Calculated properties

| Formula | System | Functional | Remark | Total energy difference with respect to the polar Pca2_1 polymorph [meV per formula unit] |
|---|---|---|---|---|
| aluminum- and molybdenum-codoped Hf0.5Zr0.5O2, space group Pbcn (No. 60), cation-site fractions 12.5% Al and 6.25% Mo | cell and ions relaxed to zero stress, single Hf13Zr13Al4Mo2O64 SQS cell | HSE06 on r²SCAN+rVV10 geometries | not checked against measurements | -39.8 |
| Ag-doped, O-deficient tetragonal Hf0.5Zr0.5O2 (P42/nmc) with Ag on 6.25% of cation sites and compensating vacancies on 4.69% of O sites | cell and ions relaxed to zero stress, single Hf15Zr15Ag2O61 SQS cell | DFT-r2SCAN | the same calculation in r2SCAN+rVV10 missed its lab check; the tetragonal cell is distorted, and is tetragonal only on average | -16.4 |
| P42/nmc tetragonal ZrO2 containing 6.25% lanthanum and 3.12% molybdenum on the metal sites | cell and ions relaxed to zero stress, single Zr29La2MoO64 SQS cell | DFT-PBEsol | the same calculation in r2SCAN+rVV10 missed its lab check | -13.6 |
| non-polar orthorhombic (Pbcn) HfO2 with Si on 3.12% of the cation sites and Ce on 3.12% of the cation sites | stress-free, one quasi-random Hf30SiCeO64 cell | DFT (LDA) | not checked against measurements | 98.2 |
| strontium- and tungsten-codoped HfO2, space group Pbcn (No. 60), cation-site fractions 6.25% Sr and 6.25% W | cell and ions relaxed to zero stress, single Hf28Sr2W2O64 SQS cell | HSE06 on r²SCAN+rVV10 geometries | not checked against measurements | -18.7 |
| calcium- and tantalum-codoped HfO2, space group Pbcn (No. 60), cation-site fractions 6.25% Ca and 12.5% Ta | cell and ions relaxed to zero stress, single Hf26Ta4Ca2O64 SQS cell | DFT-r2SCAN | not checked against measurements | 4.5 |
| P42/nmc tetragonal ZrO2 containing 3.12% barium and 3.12% tungsten on the metal sites | cell and ions relaxed to zero stress, single Zr30BaWO64 SQS cell | r²SCAN+rVV10 | this method missed its lab check | 8.3 |
| tetragonal (P42/nmc) HfO2 with Tm on 6.25% of the cation sites and compensating vacancies on 1.56% of the O sites | stress-free, one quasi-random Hf30Tm2O63 cell | DFT-PBEsol | the same calculation in r2SCAN+rVV10 missed its lab check | 39.2 |